Computed values

amorphous GaZnO_x (Ga/Zn = 1/2), Ga atom (bonded to 5 O; 3.56 Å from the defect) at interstitial H (charge -1; as a hydroxyl; nearest metals Ga at 2.3 Å, Zn at 2.4 Å, Zn at 2.6 Å, Zn at 2.7 Å and Zn at 3.0 Å)
functional: LAK on r2SCAN geometries
remark: such values missed their lab check; a learned potential made the glass; metals trap two of the electrons, and in HSE06 such forms are almost never as stable as charge +1; includes a lasting rearrangement of the glass
⁷¹Ga quadrupolar coupling constant C_Q: -24.9 MHz